Calculated properties

At the HSE06 level, C on O's site next to P on Si's site in alpha-quartz SiO2 [P3221] (net spin 1 μB at charge +2 and 2 μB at charge +1, in a metastable form at charge +1) (remark: one charge is never the lowest (negative U); it has rearranged away from the named sites; the pair isn't bound at some charges) shows a total mass-weighted distortion ΔQ (+2/+1) of 9.67 amu^½ Å and a largest atom displacement on changing charge state, +2/+1 of 0.70 Å. At the HISS level, the H interstitial in rutile (titanium dioxide) (total spin moment of 0 μB in the +1 charge state and 1 μB in the 0 charge state) (remark: depends on the cell's size) shows a total mass-weighted distortion ΔQ (+1/0) of 1.82 amu^½ Å and a largest atom displacement on changing charge state, +1/0 of 0.12 Å. According to HISS, a Sc substitutional on Ga next to a P substitutional on N in wurtzite gallium nitride [P6$_{3}$mc] (total spin moment of 1 μB in the +1 charge state and 0 μB in the 0 charge state) (remark: the pair isn't bound at some charges) has a total mass-weighted distortion ΔQ (+1/0) of 1.69 amu^½ Å and a largest atom displacement on changing charge state, +1/0 of 0.10 Å. According to r2SCAN, a Nb substitutional on Ga in zincblende gallium phosphide (total spin moment of 2 μB in the 0 charge state and 1 μB in the -1 charge state) (remark: the spin is unsure) has a total mass-weighted distortion ΔQ (0/-1) of 0.93 amu^½ Å and a largest atom displacement on changing charge state, 0/-1 of 0.05 Å. According to DD-r2SCAN, a Cr substitutional on Sn in tetragonal rutile tin dioxide (total spin moment of 1 μB in the +1 charge state and 2 μB in the 0 charge state) (remark: the spin is unsure) has a total mass-weighted distortion ΔQ (+1/0) of 1.85 amu^½ Å and a largest atom displacement on changing charge state, +1/0 of 0.10 Å. At the DD-r2SCAN level, a C vacancy next to a substitutional Be atom in cubic carbon [Fd-3m] (total spin moment of 1 μB in the -1 charge state and 2 μB in the -2 charge state) shows a total mass-weighted distortion ΔQ (-1/-2) of 0.65 amu^½ Å and a largest atom displacement on changing charge state, -1/-2 of 0.19 Å. According to DD-r2SCAN, a Tc substitutional on Si in β-silicon nitride (total spin moment of 3 μB in the -4 charge state and 2 μB in the -5 charge state) (remark: one charge is never the lowest (negative U); an unsure charge correction) has a total mass-weighted distortion ΔQ (-4/-5) of 1.17 amu^½ Å and a largest atom displacement on changing charge state, -4/-5 of 0.08 Å. At the HISS level, a P substitutional on O in monoclinic gallium oxide (3-coordinate O site, mean O–Ga bond length 1.91 Å, spin-only moments 1 μB (charge +2) and 0 μB (charge +1), charge +1 in a higher-lying local minimum) (remark: one charge is never the lowest (negative U)) shows a total mass-weighted distortion ΔQ (+2/+1) of 3.30 amu^½ Å and a largest atom displacement on changing charge state, +2/+1 of 0.21 Å. At the HISS level, the O vacancy next to an Y substitutional on Al in α-alumina [R-3c] (spin-polarized, total moment 0 μB at charge state +2 and 1 μB at charge state +1, not the lowest-energy structure but a metastable one at charge state +1) shows a total mass-weighted distortion ΔQ (+2/+1) of 1.69 amu^½ Å and a largest atom displacement on changing charge state, +2/+1 of 0.21 Å. According to r2SCAN, the O vacancy next to a Ti substitutional on Hf in monoclinic hafnium oxide [P2$_{1}$/c] (on O bonded to 4 Hf at 2.20 Å on average, magnetization 1 μB per cell at charge -1 and 2 μB per cell at charge -2) has a total mass-weighted distortion ΔQ (-1/-2) of 1.54 amu^½ Å and a largest atom displacement on changing charge state, -1/-2 of 0.13 Å. At the DD-r2SCAN level, a P substitutional on Si in sinoite (disilicon dinitride oxide) (total spin moment of 0 μB in the +1 charge state and 1 μB in the 0 charge state) (remark: one charge is never the lowest (negative U)) shows a total mass-weighted distortion ΔQ (+1/0) of 3.01 amu^½ Å and a largest atom displacement on changing charge state, +1/0 of 0.49 Å. According to r2SCAN, the Si vacancy next to a Ge substitutional on Si in 4H-silicon carbide [P6$_{3}$mc] (h-site Si next to h-site Si, N↑ − N↓ equivalent to 3 μB with defect charge -1 and 2 μB with defect charge -2, not the ground-state form but a metastable one at charge -2) (remark: the spin is unsure; the pair isn't bound at some charges) has a total mass-weighted distortion ΔQ (-1/-2) of 0.73 amu^½ Å and a largest atom displacement on changing charge state, -1/-2 of 0.06 Å. According to HSE06, an O substitutional on N in wurtzite aluminum nitride (total spin moment of 0 μB in the +1 charge state and 1 μB in the 0 charge state) (remark: one charge is never the lowest (negative U)) has a total mass-weighted distortion ΔQ (+1/0) of 1.93 amu^½ Å and a largest atom displacement on changing charge state, +1/0 of 0.24 Å. According to HSE06+D3(BJ), interstitial H near the interface of amorphous HfO2 on monolayer MoS2 (0.3 Å into the monolayer MoS2 from interface 1, bonded to 1 O at charge +1, bonded to 1 Hf at charge -1) (remark: one site in one model; one charge is only metastable; its depth differs with its charge; this method missed its lab check; includes rebonding) has a mass-weighted distortion ΔQ (+1/-1) of 10.0 amu^½ Å. At the r2SCAN level, a Mo substitutional on In in zincblende indium phosphide (total spin moment of 2 μB in the +1 charge state and 1 μB in the 0 charge state) shows a total mass-weighted distortion ΔQ (+1/0) of 1.33 amu^½ Å and a largest atom displacement on changing charge state, +1/0 of 0.04 Å. At the DD-r2SCAN level, a W substitutional on In next to a F substitutional on O in monoclinic IGZO [P2/m] (cation-ordered cell, In site with 6 O neighbours (mean In–O 2.19 Å), O site with 1 Ga + 3 In neighbours (mean 2.15 Å), total moment 1 μB at q = +3 and 2 μB at q = +2) (remark: the pair isn't bound at some charges) shows a total mass-weighted distortion ΔQ (+3/+2) of 4.35 amu^½ Å and a largest atom displacement on changing charge state, +3/+2 of 0.41 Å. According to HSE06, a vanadium substitutional on Al in rhombohedral lanthanum aluminate [R-3c] (total spin moment of 0 μB in the +2 charge state and 1 μB in the +1 charge state) has a total mass-weighted distortion ΔQ (+2/+1) of 1.61 amu^½ Å and a largest atom displacement on changing charge state, +2/+1 of 0.09 Å. According to HSE06, near-interface H interstitial in Si$_{3}$N$_{4}$/Si(111) (0.6 Å inside a-Si$_{3}$N$_{4}$ from interface 1, coordinated by 1 N (q = +1) or 1 Si (q = -1)) (remark: one site in one model; one charge is only metastable; its rebonding leaves an atom further out short of a bond; its depth differs with its charge; this method missed its lab check; includes rebonding) has a mass-weighted distortion ΔQ (+1/0) of 4.1 amu^½ Å. At the HSE06 level, a Se substitutional on O in c-indium oxide (total spin moment of 0 μB in the +6 charge state and 1 μB in the +5 charge state) (remark: it has rearranged away from the named sites; one charge is never the lowest (negative U); an unsure charge correction) shows a total mass-weighted distortion ΔQ (+6/+5) of 7.58 amu^½ Å and a largest atom displacement on changing charge state, +6/+5 of 1.30 Å. According to r2SCAN, Zn on Si's site next to interstitial Si in diamond cubic Si [Fd-3m] (net spin 0 μB at charge +2 and 1 μB at charge +1) (remark: it has rearranged away from the named sites) has a total mass-weighted distortion ΔQ (+2/+1) of 0.28 amu^½ Å and a largest atom displacement on changing charge state, +2/+1 of 0.01 Å. According to DD-r2SCAN, a Fe substitutional on Hf in HZO [Pc] (total spin moment of 6 μB in the 0 charge state and 5 μB in the -1 charge state) (remark: the same atoms are lower as another defect; the spin is unsure) has a total mass-weighted distortion ΔQ (0/-1) of 3.06 amu^½ Å and a largest atom displacement on changing charge state, 0/-1 of 0.21 Å.